DFT results

BaPdO3 (P6_322, no. 182)
functional: SevenNet-l3i5 (machine-learned potential)
compression modulus: 79 GPa